Simulation summary

rev-vdW-DF2//r²SCAN+rVV10 predicts that the reaction O-SiMe3* + O3 → O-SiMe2(OOOMe)* (oxidant's insertion; following O-H* + SiMe3(NMe2) → O-SiMe3* + HNMe2; the grafted Si is bonded to one O of the surface) on alpha-cristobalite SiO₂ (101) surface, single silanol coverage 4.9 /nm² (lateral cell area of 1.63 nm²) (remark: not checked against measurements; one determinant describes ozone poorly) has a forward reaction barrier from the adsorbed state of 1.03 eV, a saddle-point energy relative to the separated reactants of 0.76 eV, an E_a,rev of 3.59 eV and a max(E_j − E_i) over all states i and later states j of the reaction path of 1.03 eV.
HSE06-D3(BJ)//r²SCAN+rVV10 gives the reaction Si-H* + ZrCl4 → Si-ZrCl3* + HCl (ligand exchange on a hydrogen-ended surface) on 2×1-reconstructed Si(100) with each dimer atom terminated by one H (lateral cell area of 1.18 nm²) (remark: not checked against measurements) a forward reaction barrier from the adsorbed state of 1.57 eV, a saddle-point energy relative to the separated reactants of 0.87 eV, a reverse activation barrier measured from the adsorbed final state of 0.21 eV and an overall energy barrier including desorption (largest rise from any state to a later one) of 1.78 eV.